{"formula": "RbHgFe2Br8", "sg": "#2", "xc": "DFT-HSE06", "computed SOC-corrected band gap [eV]": 1.91}
{"formula": "HfSiSe", "sg": "P4/nmm", "xc": "DFT-HSE06", "computed SOC-corrected band gap [eV]": 0.00}
{"formula": "Sc3PtGa3", "sg": "#12", "xc": "DFT-r2SCAN", "computed SOC-corrected band gap [eV]": 0.00}
{"formula": "MgHfCoRh", "sg": "#99", "xc": "DFT-r2SCAN", "computed SOC-corrected band gap [eV]": 0.00}
{"formula": "Ag2Sn3Se8", "sg": "#12", "xc": "DFT-HSE06", "computed SOC-corrected band gap [eV]": 0.00}
{"formula": "Sn3P4", "sg": "#166", "xc": "DFT-HSE06", "computed SOC-corrected band gap [eV]": 0.00}
{"formula": "Au5Sn6", "sg": "#12", "xc": "DFT-r2SCAN", "computed SOC-corrected band gap [eV]": 0.00}
{"formula": "mercuric oxide (HgO)", "sg": "#139", "xc": "DFT-HSE06", "computed SOC-corrected band gap [eV]": 0.00, "experiment": "HgO (Pnma): band gap = 2.19 eV (photoconductivity)"}
{"formula": "Na4In3AlS8", "sg": "#166", "xc": "DFT-HSE06", "computed SOC-corrected band gap [eV]": 2.73}
{"formula": "Th2RuBr2", "sg": "#166", "xc": "DFT-HSE06", "computed SOC-corrected band gap [eV]": 0.00}
{"formula": "ordered BaTe0.5Se1.5", "sg": "#71", "xc": "DFT-HSE06", "computed SOC-corrected band gap [eV]": 0.00}
{"formula": "Mn3Pd4Sn", "sg": "#139", "xc": "DFT-r2SCAN", "computed SOC-corrected band gap [eV]": 0.00}
{"formula": "Zr3NiPt2ZnAl2", "sg": "#38", "xc": "DFT-r2SCAN", "computed SOC-corrected band gap [eV]": 0.00}
{"formula": "Pd3PtAl4", "sg": "#146", "xc": "DFT-r2SCAN", "computed SOC-corrected band gap [eV]": 0.00}
{"formula": "SrLaPt2Ge4", "sg": "#38", "xc": "DFT-r2SCAN", "computed SOC-corrected band gap [eV]": 0.00}
{"formula": "Ca3Au4", "sg": "#148", "xc": "DFT-r2SCAN", "computed SOC-corrected band gap [eV]": 0.00}
{"formula": "tiemannite (mercury selenide)", "xc": "DFT-HSE06", "computed SOC-corrected band gap [eV]": 0.00, "experiment": "band gap = 0.0 eV (zero-gap material)"}
{"formula": "Hf3Ni4Si2", "sg": "#189", "xc": "DFT-r2SCAN", "computed SOC-corrected band gap [eV]": 0.00}
{"formula": "HoAuIn", "sg": "#189", "xc": "DFT-r2SCAN", "remark": "4f levels left out", "computed SOC-corrected band gap [eV]": 0.00}
{"formula": "Y6As2TeS3", "sg": "#12", "xc": "DFT-HSE06", "computed SOC-corrected band gap [eV]": 0.00}
{"formula": "Sc2Pd4CuSn", "sg": "#166", "xc": "DFT-r2SCAN", "computed SOC-corrected band gap [eV]": 0.00}
{"formula": "In4Se", "sg": "#87", "xc": "DFT-HSE06", "computed SOC-corrected band gap [eV]": 0.00}
{"formula": "Hf5Al", "sg": "#65", "xc": "DFT-r2SCAN", "computed SOC-corrected band gap [eV]": 0.00}
{"formula": "Ho2SbO2", "sg": "#139", "xc": "DFT-r2SCAN", "remark": "4f levels left out", "computed SOC-corrected band gap [eV]": 0.00}
{"formula": "FePt5Ag2", "sg": "#139", "xc": "DFT-r2SCAN", "computed SOC-corrected band gap [eV]": 0.00}
{"formula": "Rb4CaPu3O12", "sg": "#229", "xc": "r2SCAN+U", "computed SOC-corrected band gap [eV]": 0.96}
{"formula": "LaIn2S4", "sg": "#63", "xc": "DFT-HSE06", "computed SOC-corrected band gap [eV]": 0.00}
{"formula": "ZrIr2Pd", "sg": "#123", "xc": "DFT-r2SCAN", "computed SOC-corrected band gap [eV]": 0.00}
{"formula": "Zr3CTe3", "sg": "P21/m", "xc": "DFT-HSE06", "computed SOC-corrected band gap [eV]": 0.00}
{"formula": "Ba2GaSbN", "sg": "#11", "xc": "DFT-HSE06", "computed SOC-corrected band gap [eV]": 0.00}
{"formula": "Ba2Pd4ZnSn3", "sg": "#115", "xc": "DFT-r2SCAN", "computed SOC-corrected band gap [eV]": 0.00}
{"formula": "Na4Ce3ThS8", "sg": "#166", "xc": "DFT-r2SCAN", "computed SOC-corrected band gap [eV]": 0.00}